{"formula": "tetragonal HgZnGeS₄", "sg": "I4̄, #82", "xc": "HSE06 hybrid DFT", "computed band gap [eV]": 2.8}
{"formula": "rhombohedral BaMnS₆", "sg": "R3̄, #148", "xc": "r2SCAN meta-GGA", "formation energy [eV/atom]": -0.9}
{"formula": "tetragonal Cr₂VO₄", "sg": "I4₁md, #109", "xc": "r²SCAN+U", "remark": "the magnetic order is undecided", "largest atomic moment [μB]": 2.56, "magnetisation [T]": 1.39, "lead of parallel spins over the best other order [meV per magnetic atom]": 0.0}
{"formula": "orthorhombic K₂PdP₂", "sg": "Cmcm, #63", "xc": "HSE06 hybrid DFT", "net magnetic moment [μB/atom]": 0.0}
{"formula": "orthorhombic CuBe₂AlSe₄", "sg": "Pmn2₁, #31", "xc": "HSE06 hybrid DFT", "formation energy [eV/atom]": -0.8}
{"formula": "cubic Rb₂Te", "case": "start: HSE06", "xc": "G₀W₀@HSE06", "least direct gap by G0W0 from HSE06 [eV]": 4.04, "excess of the least direct gap over the band gap by G0W0 from HSE06 [eV]": 0.17}
{"formula": "pyrochlore Y₂V₂O₇", "xc": "r2SCAN meta-GGA", "density [g/cm³]": 5.21, "energy above competing phases [meV/atom]": 51, "cohesive energy [eV/atom]": 6.65}
{"formula": "tetragonal BaY₂MnS₅", "sg": "I4/mcm, #140", "xc": "r2SCAN meta-GGA", "net magnetic moment [μB/atom]": 0.0}
{"formula": "tetragonal Co₅B₂P", "sg": "I4/mcm, #140", "xc": "GGA-PBEsol", "formation energy [eV/atom]": -0.4}
{"formula": "triclinic LaWO₄Br", "sg": "P1̄, #2", "xc": "HSE06 hybrid DFT", "computed least direct gap [eV]": 4.16}
{"formula": "orthorhombic LiCuPaO₄", "sg": "Imma, #74", "xc": "r2SCAN meta-GGA", "density [g/cm³]": 6.55, "cohesive energy [eV/atom]": 5.82}
{"formula": "tetragonal RbCuBrCl₂", "sg": "I4/mcm, #140", "xc": "r²SCAN+rVV10", "volume [Å³/atom]": 25}
{"formula": "ThTiN3", "sg": "Pbam", "xc": "r2SCAN meta-GGA", "density [g/cm³]": 8.45, "energy above competing phases [meV/atom]": 90, "cohesive energy [eV/atom]": 6.59}
{"formula": "tetragonal BaZnBiAs", "sg": "I4/mmm, #139", "xc": "r2SCAN meta-GGA", "volume [Å³/atom]": 29}
{"formula": "orthorhombic K₂NaGaP₂", "sg": "Ibam, #72", "measured": "density = 2.521 g/cm³ (orthorhombic, X-ray density)", "xc": "GGA-PBE", "density [g/cm³]": 2.47, "energy above competing phases [meV/atom]": -44, "cohesive energy [eV/atom]": 2.55}
{"formula": "orthorhombic CaB₂O₄", "sg": "Pna2₁, #33", "xc": "r2SCAN meta-GGA", "net magnetic moment [μB/atom]": 0.0}
{"formula": "cubic Ti₃Ni₂Si", "sg": "Fd3̄m, #227", "xc": "r2SCAN meta-GGA", "volume [Å³/atom]": 14}
{"formula": "hexagonal EuB₂O₃F₂", "sg": "P6₃cm, #185", "xc": "r²SCAN+rVV10", "remark": "the magnetic order is undecided", "net magnetic moment [μB/atom]": 0.9}
{"formula": "tetragonal Sr₂ZrTiO₆", "sg": "I4/m, #87", "xc": "r²SCANh", "computed least direct gap [eV]": 4.02, "density [g/cm³]": 5.32, "energy above competing phases [meV/atom]": 14}
{"formula": "trigonal BaHg₂As₂", "sg": "P3̄m1, #164", "xc": "GGA-PBE", "formation energy [eV/atom]": -0.5}
{"formula": "tetragonal KVO₂", "sg": "I4̄2d, #122", "xc": "GGA-PBEsol", "net magnetic moment [μB/atom]": 0.5}
{"formula": "monoclinic K₂CrBr₄", "sg": "C2/m, #12", "xc": "r²SCAN+rVV10", "largest atomic moment [μB]": 3.55, "magnetisation [T]": 0.00, "lead of parallel spins over the best other order [meV per magnetic atom]": -5}
{"formula": "tetragonal NaInTe₂", "sg": "I4̄2d, #122", "case": "start: r²SCAN", "xc": "G₀W₀@r²SCAN", "least direct gap by G0W0 from r2SCAN [eV]": 2.57, "excess of the least direct gap over the band gap by G0W0 from r2SCAN [eV]": 0.00}
{"formula": "antifluorite K₂O", "sg": "Fm3̄m, #225", "xc": "DD-r²SCANH", "excess of the least direct gap over the band gap by DD-r2SCANH [eV]": 0.49}